Calculated properties

* AgCu2MnS4 in #121: DFT (r2SCAN) bare conduction-electron plasma energy Ep 2.69 eV, unscreened plasma energy (minimum over polarisation directions) 2.60 eV, ħω of the lowest plasmon 1.75 eV, width of the transparency window above the plasmon 0.00 eV, αs (opaque sample) 55 %, luminous transmittance of a 10 nm thick film 63 %
* Fe6Ge6Zn in #191: DFT (r2SCAN) imaginary part of the interband dielectric function at 0.5 eV 70, imaginary part of the interband dielectric function at 0.75 eV 53, imaginary part of the interband dielectric function at 1 eV 40, imaginary part of the interband dielectric function at 1.25 eV 38, imaginary part of the interband dielectric function at 1.5 eV 38, imaginary part of the interband dielectric function at 2 eV 24